DFT results

Q: What does r2SCAN meta-GGA give for a strontium-for-silicon substitution in beta-SiC (+2 charge state with 2 unpaired e⁻)?
A: The on-site spring constant k_min of strontium in the most compliant direction is 11.7 eV/Å², the on-site force constant of Sr along the intermediate principal axis is 11.7 eV/Å² and the on-site spring constant k_max of strontium in the direction of greatest stiffness is 12.5 eV/Å².

Q: What does HSE06 hybrid DFT give for a strontium-for-aluminum substitution in corundum (Al2O3) (q = -1, with off-site relaxation of the strontium atom)?
A: The on-site spring constant k_min of strontium in the most compliant direction is 11.4 eV/Å², the on-site force constant of Sr along the intermediate principal axis is 29.7 eV/Å² and the on-site spring constant k_max of strontium in the direction of greatest stiffness is 29.7 eV/Å².